According to PBEsol on HSE06 geometries, magnesium on a lattice site (MgSi) in diamond cubic elemental silicon (charge 0, spin 1, about C3v symmetry, nucleus: Si with 3 Si at 2.33 Å and 1 Mg at 2.49 Å, 4.18 Å from the atom with the most spin) (remark: rough, as it's sensitive to the k-mesh; the isotropic part lacks core polarization) has an isotropic ²⁹Si hyperfine coupling a of 3.95 MHz and an axial ²⁹Si hyperfine coupling b (A∥ = a + 2b) of 0.44 MHz. At the DD-PBE0 on HSE06 geometries level, chlorine at the carbon position (ClC) in 3C-carborundum (3C polytype, charge +2, spin 1/2, about Td symmetry, nucleus: Si with 4 C at 1.87 to 1.90 Å, 3.13 Å from the atom with the most spin, mean of 12 alike) (remark: the cell is far too small for this state; the isotropic part lacks core polarization) shows an isotropic ²⁹Si hyperfine coupling a of -1.09 MHz and an axial ²⁹Si hyperfine coupling b (A∥ = a + 2b) of -0.73 MHz. At the r2SCAN on HSE06 geometries level, the complex formed by fluorine at the oxygen position and fluorine at the oxygen position (FO–FO) in quartz (silicon(IV) oxide) (P3221) (charge -1, spin 1/2, about C1 symmetry, nucleus: Si with 4 O at 1.58 to 1.63 Å, 3.14 Å from the atom with the most spin) (remark: this charge is never the stable one; the isotropic part lacks core polarization) shows an isotropic ²⁹Si hyperfine coupling a of -29.9 MHz and an axial ²⁹Si hyperfine coupling b (A∥ = a + 2b) of -1.80 MHz. According to PBEsol on HSE06 geometries, arsenic at the nitrogen position (AsN) in β-trisilicon tetranitride (charge -1, spin 1/2, on the N site with 3 Si at a mean 1.74 Å, about C1 symmetry, nucleus: Si with 3 N at 1.75 to 1.77 Å, 1 As at 2.25 Å and 1 Si at 2.44 Å, with the most spin) (remark: this charge is never the stable one; the isotropic part lacks core polarization) has an isotropic ²⁹Si hyperfine coupling a of -279 MHz and an axial ²⁹Si hyperfine coupling b (A∥ = a + 2b) of -31.7 MHz. According to PBEsol on HSE06 geometries, a vacancy of N in Si2N2O (Cmc21) (charge 0, spin 1/2, about C1 symmetry, nucleus: Si with 1 O at 1.62 Å and 2 N at 1.72 to 1.74 Å, with the most spin) (remark: a lower, rearranged state exists; the state is in doubt; the isotropic part lacks core polarization) has an isotropic ²⁹Si hyperfine coupling a of -637 MHz and an axial ²⁹Si hyperfine coupling b (A∥ = a + 2b) of -40.2 MHz. At the PBEsol on HSE06 geometries level, the complex formed by boron at the germanium position and a silicon monovacancy (BGe–VSi) in zinc blende Si0.5Ge0.5 (F-43m) (an ordered alloy, charge -1, spin 1, about C3v symmetry, nucleus: Si with 4 Ge at 2.40 to 2.42 Å, 2.42 Å from the atom with the most spin, mean of 3 alike) (remark: the ground state is unsure; the isotropic part lacks core polarization) shows an isotropic ²⁹Si hyperfine coupling a of -4.81 MHz and an axial ²⁹Si hyperfine coupling b (A∥ = a + 2b) of -0.94 MHz.